Calculations on TaTlO4 in P2/c with r2SCAN+rVV10 yield a CBM effective mass of 0.66 mₑ. With HSE06+D3(BJ), we obtain for C7H11NO4 in P21 (at 4 GPa) (remark: doubtful) a CBM effective mass of 3.61 mₑ. With PBEsol, we obtain for ordered In0.4Ga0.6P in Cm a CBM effective mass of 0.08 mₑ. With HSE06, we obtain for α-Mg2C3 (+1% biaxial strain in the (001) plane) a CBM effective mass of 0.44 mₑ. Calculations on ilmenite SnCdO3 (+2.4% uniaxial strain along [1-100]) with HSE06 yield a CBM effective mass of 0.22 mₑ. Calculations on C22H18N4O6S2 in P21/c (+0.5% uniaxial strain along [100]) with r2SCAN+D3(BJ)-ATM (remark: doubtful) yield a CBM effective mass of 4.95 mₑ. With vdW-DF, we obtain for CaZrSi2O7 in C2 a CBM effective mass of 2.45 mₑ. Calculations on MnC18N5H16O4 in P-1 (+1.5% uniaxial strain along [001]) with r2SCAN+rVV10 yield a CBM effective mass of 2.72 mₑ. Calculations on chalcopyrite GaAgS2 in I-42d (-0.8% biaxial strain in the (100) plane) with SG4 yield a CBM effective mass of 0.14 mₑ. Calculations on CdCu2SiSe3Te in Cm with HSE03 yield a CBM effective mass of 0.13 mₑ. Calculations on α-PbO2-type SnO2 in Pbcn (-4.5% biaxial strain in the (100) plane) with optB88-vdW yield a CBM effective mass of 0.18 mₑ. As measured, unstrained SnO2 (rutile, P42/mnm) has an electron mass of 0.24 m_e. Calculations on Sr2TiPtO6 in I4/m with PBEsol (remark: doubtful) yield a CBM effective mass of 0.39 mₑ. Calculations on C14H4S12 in P-1 (-1% biaxial strain in the (001) plane) with r2SCAN+D3(BJ) yield a CBM effective mass of 2.45 mₑ. With PBEsol, we obtain for Pb2Sn6Se7S in Cm (remark: doubtful: the gap is so narrow that the bands may be inverted) a CBM effective mass of 0.18 mₑ. Calculations on HfRb2ClBr5 in I4mm with rSCAN (remark: doubtful) yield a CBM effective mass of 1.58 mₑ. With PBEsol, we obtain for NbTaLa2O8 in P-1 a CBM effective mass of 2.42 mₑ. Calculations on C6H12O6Re2S2 in P-1 with rVV10 (remark: doubtful) yield a CBM effective mass of 5.58 mₑ. With LDA, we obtain for MgPbS2 in P3m1 (at 2 GPa) a CBM effective mass of 0.46 mₑ. Calculations on MgZnSn2P4O16 in C2/m (+3% biaxial strain in the (001) plane, other dimensions held) with r²SCAN yield a CBM effective mass of 0.49 mₑ. Calculations on C7H3IN4 in P21 with HSE06+D3(BJ) (remark: doubtful) yield a CBM effective mass of 8.16 mₑ. Calculations on ordered Mg0.125Cd0.875Te in I-42m with PBEsol yield a CBM effective mass of 0.07 mₑ. With r²SCAN, we obtain for delafossite InAgO2 (+1.2% shear strain between [11-20] and [0001]) a CBM effective mass of 0.31 mₑ. Calculations on Al5InP2As4 in P3m1 (at 0.5 GPa) with r²SCAN yield a CBM effective mass of 0.34 mₑ. With HSE06, we obtain for HgAs2 in Pna21 a CBM effective mass of 0.12 mₑ.